Computed values

RuMnV4 in P4/mmm, #123, +3% shear strain between [100] and [001]; DFT-PBEsol; D(E) averaged from about 0.2 eV below to about 0.2 eV above EF: 0.620 states/eV per atom; energy difference ΔE with respect to the unstrained lattice: 3.359 meV/atom; shear stress: 2.925 GPa
Al3Ni4MgCa2 in P-4m2, #115, +0.8% uniaxial strain along [001]; SCAN (remark: doubtful); D(E) averaged from about 0.2 eV below to about 0.2 eV above EF: 0.567 states/eV per atom
Zr2Co3Ni in R-3m, +1.5% biaxial strain in the (10-10) plane; DFT-PBEsol; D(E) averaged from about 0.2 eV below to about 0.2 eV above EF: 1.294 states/eV per atom; energy difference ΔE with respect to the unstrained lattice: 6.633 meV/atom; mean in-plane normal stress in the tension-positive convention: 5.116 GPa
FeV3Nb2 in R-3m, #166, +1.6% biaxial strain in the (0001) plane; DFT (r2SCAN); D(E) averaged from about 0.2 eV below to about 0.2 eV above EF: 0.808 states/eV per atom; energy difference ΔE with respect to the unstrained lattice: 5.471 meV/atom; mean in-plane normal stress in the tension-positive convention: 3.927 GPa
Ru5Mo in Cmmm, #65, -1% biaxial strain in the (001) plane; DFT (r2SCAN); D(E) averaged from about 0.2 eV below to about 0.2 eV above EF: 1.055 states/eV per atom; energy difference ΔE with respect to the unstrained lattice: 4.001 meV/atom; mean in-plane normal stress in the tension-positive convention: -4.405 GPa
Ga2SnGeP4 in Fmm2, #42; hybrid DFT (HSE06); D(E) averaged from about 0.2 eV below to about 0.2 eV above EF: 0.192 states/eV per atom
GaV2B in P63/mmc, #194; DFT-PBEsol; D(E) averaged from about 0.2 eV below to about 0.2 eV above EF: 0.353 states/eV per atom; isotropic shear modulus μ (Hill approximation): 109.8 GPa; Young's modulus (Voigt–Reuss–Hill average): 271.3 GPa; elastic stiffness constant C11: 289.5 GPa; elastic stiffness constant C12: 108.7 GPa; elastic stiffness constant C13: 111.7 GPa
indium bismuthide (InBi) in P4/mmm, #123, at 4 GPa; DFT (LDA); D(E) averaged from about 0.2 eV below to about 0.2 eV above EF: 0.560 states/eV per atom
Ti2Ag in I4/mmm, -2.25% uniaxial strain along [001]; hybrid DFT (HSE06); D(E) averaged from about 0.2 eV below to about 0.2 eV above EF: 0.346 states/eV per atom; mean Fermi velocity ⟨vF⟩: 5.504 10⁵ m/s; energy difference ΔE with respect to the unstrained lattice: 1.095 meV/atom; uniaxial normal stress (compression negative): -0.985 GPa
GaRu8 in I4/mmm, #139, on the lattice of Co8Ga; DFT-PBEsol; D(E) averaged from about 0.2 eV below to about 0.2 eV above EF: 0.627 states/eV per atom
Au2VTa3 in P1, #1; DFT (LDA); D(E) averaged from about 0.2 eV below to about 0.2 eV above EF: 0.725 states/eV per atom
Be3HgS3Te in R3m, #160; SOGGA; D(E) averaged from about 0.2 eV below to about 0.2 eV above EF: 0.212 states/eV per atom; elastic stiffness constant C11: 128.6 GPa; elastic stiffness constant C12: 53.14 GPa; elastic stiffness constant C13: 10.83 GPa; elastic stiffness constant C33: 54.00 GPa; elastic stiffness constant C44: -9.71 GPa